1. interstitial H atom in the vicinity of the a-La2O3/a-SiO2 interface, a-La2O3 side, 1.6 Å from interface 2, nearest neighbors 1 La and 1 O (q = +1), 3 La (q = -1): hybrid DFT (HSE06) (remark: one site in one model; this method missed its lab check) (+1/-1) charge transition level above the a-La2O3 VBM 3.22 eV, trap depth below the conduction band of amorphous La2O3, +1/-1 transition 1.50 eV, (+1/-1) charge transition level above the a-SiO2 VBM 5.36 eV, trap depth below the conduction band of amorphous SiO2, +1/-1 transition 2.11 eV
2. oxygen vacancy near the a-La2O3/a-HfO2 interface, 4.1 Å from interface 2 in a-HfO2, coordinated by 3 Hf: HISS (remark: one site in one model; the same calculation in HSE06 missed its lab check) (+1/0) charge transition level above the a-La2O3 VBM 3.66 eV